DFT results

Q: What does r2SCAN+rVV10 give for a substrate-free film of 7 cation planes cut parallel to (100) from a halite-type MgO crystal (Fm-3m) (bare 3×3 supercell of 79 Å² with 1 Sr substituting for Mg, dopants in the surface cation layer) (remark: not checked against measurements)?
A: The layer-resolved mean bond-vector change on doping, cation layer 7 from the dopant side is 0.00 Å.